{"formula": "[NbO(C2H4NO2)(OH)2(H2O)](aq)", "case": "octahedral, singlet, ligand bound by 1 amine N and 1 carboxyl O; ligand, in any protonation state: glycinate", "xc": "B3LYP-D4/C-PCM with 12 explicit outer waters", "number of hydrogen bonds accepted from the outer waters": 5}
{"formula": "In-substituted NbSi2(10-12) (Si-terminated, one Si → In, site depth 4.1 Å)", "xc": "BEEF-vdW on rescaled rev-vdW-DF2 geometries", "remark": "the same calculation in rev-vdW-DF2 missed its lab check on pure metals", "substitution energy (In taken from gaseous InH3 minus 3/2 H2, Si returned to solid Si) [eV]": 0.06}
{"formula": "B1-phase Al0.75Sc0.25N with B occupying 8.33% of cation sites", "case": "cell and ions relaxed to zero stress, single Al32Sc12B4N48 SQS cell", "xc": "r²SCAN", "remark": "not checked against measurements", "lattice constant a [Å]": 4.188}
{"formula": "(0001)-oriented AlN whose top Al sites are 75% OH-covered and otherwise H2O-covered", "case": "etch step *Al + *OH + HF(g) → *Al-F + H2O(g) (HF turning OH into H2O), 1.00 nm^2 surface supercell", "xc": "RPBE//r2SCAN+rVV10", "remark": "not checked against measurements; other bonds change too; the polar slab has an unscreened field; the surface is metastable, as it has a lower form", "adsorption energy before reaction (negative if bound) [eV]": -0.47}
{"formula": "clean W(110)", "case": "reaction Ta(NtBu)(NMe2)3 → C10H26N4Ta* + H* (by C-H scission; Ta(NtBu)(NMe2)3 = (tert-butylimido)tris(dimethylamido)tantalum) at a full inhibitor layer of (dimethylamino)trimethylsilane (bound by SiMe3(NMe2) → SiC5H14N* + ½ H2; 2.0 per nm²), A = 1.48 nm², P = 10 Pa", "xc": "transition-state theory on optB88-vdW//r2SCAN+rVV10", "remark": "not checked against measurements; assumes that the H is carried off; the inhibitors move aside, over an unknown barrier; with estimated vibrations", "log10 of the net rate per site in s⁻¹, ignoring competing reactions (150 °C)": -12.3, "log10 of the net rate per site in s⁻¹, ignoring competing reactions (250 °C)": -11.3, "log10 of the net rate per site in s⁻¹, ignoring competing reactions (350 °C)": -10.5}
{"formula": "copper tin sulfide (Cu5Sn2S7)", "sg": "C2", "case": "relaxed using the r2SCAN functional, b the shortest axis and a the longest", "xc": "r2SCAN + Boltzmann transport with a constant relaxation time", "remark": "this method missed its lab check on Hall coefficients for a constant mean free path", "ordinary weak-field Hall coefficient at 295 K (negative if electron-like) (averaged over directions) [×10⁻¹⁰ m³/C]": 13.0}
{"formula": "SiI2CH3(ads) → SiICH3(ads) + I(ads) on Si-terminated TaSi2(10-12)", "xc": "RPBE//rev-vdW-DF2", "remark": "not checked against measurements; the surface itself rearranges", "reaction energy (each species adsorbed separately) [eV]": -0.18}
{"formula": "InGaZnO4 in the amorphous phase", "case": "Zn atom (bonded to 4 O at 1.92 to 2.04 Å), defect-free quenched configuration #3", "xc": "r²SCAN", "remark": "such values missed their lab check; a learned potential made the glass", "quadrupole coupling C_Q of ⁶⁷Zn [MHz]": 17.7, "field-gradient asymmetry η": 0.20}
{"formula": "Si (elemental silicon)", "sg": "Fd-3m", "case": "slip by 1/2[1-10] on the (111) plane, shuffle set, n = 10×10²⁰ cm⁻³", "xc": "HSE06 on r2SCAN geometries", "remark": "not checked against measurements; the cell has little or no gap", "unstable stacking fault energy (also relaxed sideways) [mJ/m²]": 1535}
{"formula": "the gas-phase ion-pair formation e⁻ + nacnac → CH3NCCHC(CH3)NCH3⁺ + CH3⁻ + e⁻", "case": "parent molecule: the neutral radical of the N,N'-dimethyl-2,4-pentanediiminato ligand", "xc": "ωB97M-V//ωB97X-D3(BJ)", "remark": "not checked against measurements", "thermochemical threshold energy at 0 K [eV]": 8.94}
{"formula": "gaseous W(CO)2⁺", "case": "quartet, cation of: dicarbonyltungsten", "xc": "r2SCAN-D4//ωB97X-D3(BJ)", "remark": "a ground state's spin is unsure", "electronic energy of the sextet relative to the quartet [eV]": 0.32}
{"formula": "dissociative electron attachment to gas-phase WFCl3 yielding Cl⁻ and WFCl2", "xc": "PBE0-D3(BJ)//ωB97X-D3(BJ)", "remark": "not checked against measurements", "thermochemical threshold energy at 0 K [eV]": 0.28}
{"formula": "the gas-phase dissociation CH2SH⁻ → HSCH⁻ + H", "case": "parent molecule: sulfanylmethyl radical", "xc": "ωB97M-V//ωB97X-D3(BJ)", "remark": "not checked against measurements", "dissociation energy at 0 K [eV]": 3.89}
{"formula": "SiO2 (amorphous, 1.4 free OH/nm²)", "case": "one impact of a neutral 5 eV H atom, incident along the normal, on a line that passes 0.34 Å from O 0.6 Å below the top and 1.46 Å from Si 1.2 Å below the top, slab at 0 K, at the moment of the greatest force on the projectile", "xc": "r2SCAN molecular dynamics", "remark": "one trajectory, not a mean; a learned potential made the glass", "force on the projectile [eV/Å]": 22.2, "distance from the projectile to the nearest O atom [Å]": 0.77, "depth of the projectile (below the host's highest atom, negative above it) [Å]": 0.02, "kinetic energy of the projectile [eV]": 1.04}
{"formula": "a free-standing (111) film of 5 cation layers cut from polar orthorhombic (Pca21) Hf0.5Zr0.5O2", "case": "polar axis c, Hf and Zr in alternate planes, with 2 × (F⁻ added on the positive face and O replaced by F on the negative face) per 45 Å² cell", "xc": "r2SCAN+rVV10", "remark": "not checked against measurements; it may have no barrier to the lower form; only metastable", "mean cation Bader charge in cation layer 1 (counted from the polarization's positive face) [e]": 2.66, "mean cation Bader charge in cation layer 2 (counted from the polarization's positive face) [e]": 2.67, "mean cation Bader charge in cation layer 3 (counted from the polarization's positive face) [e]": 2.67, "mean cation Bader charge in cation layer 4 (counted from the polarization's positive face) [e]": 2.67, "mean cation Bader charge in cation layer 5 (counted from the polarization's positive face) [e]": 2.65}
{"formula": "Si dangling bond with two Si and one O back bonds near the Si(001)/HfSiO4 interface", "case": "0.6 Å from the bottom HfSiO4/Si(001) interface (interface 2), on the Si side", "xc": "HSE", "remark": "one site in one model", "net spin moment (charge state 0) [μB]": 1, "length of the Si atom's shortest bond, to O (charge state 0) [Å]": 1.652, "intrinsic atomic orbital (IAO) charge of the Si atom (charge state 0) [e]": 0.51, "largest Hirshfeld spin of one atom, on Si (charge state 0) [μB]": 0.55}
{"formula": "S-for-Al substitution at the coincidence-site-lattice interface of RhAl(110) with O-terminated α-quartz SiO2(0001)", "case": "area per solute 1.25 nm², supercell with 10:6 surface cells, rotation angle 0°, in-plane strains in SiO2 of 0.9% and -1.1%", "xc": "RPBE", "remark": "not checked against measurements; an idealized interface, with no sites tried inside the SiO2; the partner has distorted; a lower structure may exist; the solute relaxes over 1 Å off that site", "segregation energy from a substitutional site in bulk RhAl (negative if bound) (most stable site) [eV]": -1.80}
{"formula": "dissociative electron attachment to gas-phase FCN yielding F⁻ and CN", "case": "parent molecule: cyanogen fluoride", "xc": "r2SCAN-D4//ωB97X-D3(BJ)", "remark": "not checked against measurements", "thermochemical threshold energy at 0 K [eV]": 2.01}
{"formula": "gas-phase reaction Ru(cyclo[CHCHCHCHN])(EtCp) + Si(OH)(OSiH3)3 → Ru(EtCp)(OH) + Si(OSiH3)3(cyclo[NCHCHCHCH])", "case": "second reactant: a molecular model of a lone silanol; surface modeled: silica", "xc": "r2SCAN-D4//ωB97X-D3(BJ)", "remark": "not checked against measurements", "reaction enthalpy at 298 K [kJ/mol]": 203.8}
{"formula": "non-crystalline HfO2 with 6.7 surface OH groups per square nanometer", "case": "reaction O-H* + Hf(NMe2)4 → O-Hf(NMe2)3* + HNMe2 (Hf(NMe2)4 = tetrakis(dimethylamido)hafnium) at a full inhibitor layer of butanethiol (bound by BuSH + OH* → C4H9S* + H2O; 3.3 per nm²), less one molecule per cell,, simulation cell cross-section 1.19 nm²", "xc": "r2SCAN+rVV10", "remark": "not checked against measurements; one patch of a glass that a learned potential made; the separated products may be too high", "reaction energy (from the separated reactants to the separated products) [eV]": -1.52}
{"formula": "amorphous Ta2O5 with 4.7 OH per nm²", "case": "reaction [C6H6N]* + MoCl5 → Cl* + [C6H6N]MoCl4 at a full inhibitor layer of aniline (bound by aniline + OH* → C6H6N* + H2O; 3.9 per nm²), less one molecule per cell,, 1.27 nm² cell, gas at 10 Pa", "xc": "transition-state theory on r2SCAN+rVV10", "remark": "not checked against measurements; an unconfirmed saddle; one patch of a glass that a learned potential made; the slab has a lower form; with estimated vibrations", "log10 of the reaction probability per collision (400 °C)": -0.9}
{"formula": "bare Cu(111) versus hydroxylated monoclinic ZrO2(-111), with 4.5 bridging OH per nm²", "case": "initial uptake of HfCl4 after the inhibitor bis(dimethylamino)dimethylsilane (100 Pa; a layer with a one-molecule gap in each cell wherever it stays), precursor at 10 Pa", "xc": "transition-state theory on optB88-vdW//r2SCAN+rVV10 (no better than guessing on published processes)", "remark": "r2SCAN+rVV10 missed its lab check on sticking probabilities; first steps on ideal surfaces, not a film's selectivity; the limits are for a further step that takes 1 s or no time; this approach missed its lab check on selectivity; uptake on ZrO2 may be too high", "lower limit of log10 of the uptake rate on Cu(111) over that on ZrO2 (150 °C)": -8.1, "lower limit of log10 of the uptake rate on Cu(111) over that on ZrO2 (250 °C)": -9.6, "upper limit of log10 of the uptake rate on Cu(111) over that on ZrO2 (150 °C)": 0.0, "upper limit of log10 of the uptake rate on Cu(111) over that on ZrO2 (250 °C)": 0.0}
{"formula": "amorphous In-Ga-Zn oxide (In:Ga:Zn = 5:1:3)", "case": "Zn atom (bonded to 4 O at 1.95 to 2.03 Å), defect-free, quenched sample 1", "xc": "r2SCAN with semicore states", "remark": "such values missed their lab check; a learned potential made the glass; the sign means little, as η is near 1", "quadrupole coupling C_Q of ⁶⁷Zn [MHz]": 15.0}
{"formula": "gas-phase dissociative ionization e⁻ + SiMe2(SMe) → SiMe(SMe)⁺ + CH3 + 2 e⁻", "xc": "r2SCAN-D4//ωB97X-D3(BJ)", "remark": "not checked against measurements", "thermochemical threshold energy at 0 K [eV]": 9.90}